r²SCAN+rVV10//rev-vdW-DF2 gives SiCl3F adsorbed on Si-terminated IrSi(011) (axes b < a < c) (remark: the same calculation in rev-vdW-DF2 missed its lab check) an adsorption energy, with more negative values meaning stronger binding of -0.51 eV and an energy of formation from HF(g), SiH4(g), HCl(g) and H2(g) of -4.37 eV.